orthorhombic NbW in Cmmm was studied in LDA, where its DOS near E$_F$ (about ±0.2 eV) equals 0.566 states/eV per atom and its Fermi-surface average of v$_F$ equals 8.215 10⁵ m/s.

Within GGA-PBEsol, orthorhombic Au$_3$Ag$_2$ in Immm is found to have a DOS near E$_F$ (about ±0.2 eV) of 0.247 states/eV per atom.

tetragonal Ba$_2$IrO$_4$ in I4/mmm was studied in r²SCAN, where its DOS near E$_F$ (about ±0.2 eV) equals 0.496 states/eV per atom.

Within GGA-PBEsol, a (010)-oriented monoclinic TiVO$_4$ surface in Pc (d$_{slab}$ = 13.7 Å) is found to have a DOS near E$_F$ (about ±0.2 eV) of 0.314 states/eV per atom, a spin polarization near the Fermi level of 98.80 % and a largest local magnetic moment (spin contribution) of 0.984 μB.

hcp Cu was studied in SCAN, where its DOS near E$_F$ (about ±0.2 eV) equals 0.310 states/eV per atom.

The (010) surface of RuAl2N3 in Pmmn (4.2 Å film) was studied in LDA, where its DOS near E$_F$ (about ±0.2 eV) equals 0.393 states/eV per atom.

hcp Pb in P6$_3$/mmc was studied in rev-vdW-DF2, where its DOS near E$_F$ (about ±0.2 eV) equals 0.567 states/eV per atom and its Fermi-surface average of v$_F$ equals 10.13 10⁵ m/s.

Within BLYP, orthorhombic Ta$_3$Mo$_2$ in Fmmm is found to have a DOS near E$_F$ (about ±0.2 eV) of 0.777 states/eV per atom.

a (001)-oriented orthorhombic Ti$_2$NbCN$_2$ surface in Immm (d$_{slab}$ = 13.7 Å) was studied in GGA-PBE, where its DOS near E$_F$ (about ±0.2 eV) equals 0.441 states/eV per atom.

Within GGA-PBE, a (100)-oriented orthorhombic ordered PtGe$_{0.5}$Si$_{0.5}$ surface in Pmn2$_1$ (d$_{slab}$ = 5.4 Å) is found to have a DOS near E$_F$ (about ±0.2 eV) of 0.421 states/eV per atom.

The (110) surface of γ-TiAl in P4/mmm (10.0 Å film) was studied in LDA, where its DOS near E$_F$ (about ±0.2 eV) equals 0.917 states/eV per atom.

a (11$\bar{2}$0)-oriented rhombohedral HfTaC$_2$ surface in R$\bar{3}$m (d$_{slab}$ = 8.0 Å) was studied in GGA-PBE, where its DOS near E$_F$ (about ±0.2 eV) equals 0.283 states/eV per atom.

The (100) surface of Ti3CN2 in P21/m (5.2 Å film) was studied in LDA, where its DOS near E$_F$ (about ±0.2 eV) equals 0.553 states/eV per atom.

Within r²SCAN, a (110)-oriented tetragonal TiZrCN surface in P4/mmm (d$_{slab}$ = 6.7 Å) is found to have a DOS near E$_F$ (about ±0.2 eV) of 0.288 states/eV per atom.

Within PW91, a nanosheet of CdI2-type FeCl$_2$ (4 layers thick) is found to have a DOS near E$_F$ (about ±0.2 eV) of 0.763 states/eV per atom, a spin polarization near the Fermi level of -100 % and a largest local magnetic moment (spin contribution) of 3.531 μB.

Within GGA-PBEsol, a (11$\bar{2}$0)-oriented rhombohedral perovskite LaCuO$_3$ surface (d$_{slab}$ = 5.5 Å) is found to have a DOS near E$_F$ (about ±0.2 eV) of 0.593 states/eV per atom.

Within GGA-PBEsol, a (010)-oriented monoclinic ordered Ta$_{0.5}$Nb$_{0.5}$Al$_3$ surface in C2/m (d$_{slab}$ = 7.7 Å) is found to have a DOS near E$_F$ (about ±0.2 eV) of 0.574 states/eV per atom.

Within r²SCAN, the (100) surface of Co2NiSi6 in I4/mmm (3.8 Å film) is found to have a DOS near E$_F$ (about ±0.2 eV) of 0.443 states/eV per atom.

Within GGA-PBE, a (100)-oriented tetragonal LaIrSi$_3$ surface in I4mm (d$_{slab}$ = 4.3 Å) is found to have a DOS near E$_F$ (about ±0.2 eV) of 0.657 states/eV per atom.

Within LDA, a (100)-oriented tetragonal RuCoNiCu surface in I$\bar{4}$m2 (d$_{slab}$ = 5.3 Å) is found to have a DOS near E$_F$ (about ±0.2 eV) of 1.859 states/eV per atom.

a (11$\bar{2}$0)-oriented hexagonal ordered WGe$_{0.5}$Si$_{0.5}$ surface in P$\bar{6}$m2 (d$_{slab}$ = 7.8 Å) was studied in GGA-PBE, where its DOS near E$_F$ (about ±0.2 eV) equals 0.703 states/eV per atom.

Within WC, a (111)-oriented L12 Fe$_3$Ge surface (d$_{slab}$ = 10.5 Å) is found to have a DOS near E$_F$ (about ±0.2 eV) of 0.622 states/eV per atom, a spin polarization near the Fermi level of -47.92 % and a largest local magnetic moment (spin contribution) of 2.332 μB.

A thin film exposing the (001) face of ZrC (≈9-Å-thick layer) was studied in GGA-PBEsol, where its DOS near E$_F$ (about ±0.2 eV) equals 0.163 states/eV per atom.

Within GGA-PBEsol, rhombohedral Be$_2$Co$_4$GaGe in R$\bar{3}$m is found to have a DOS near E$_F$ (about ±0.2 eV) of 0.273 states/eV per atom.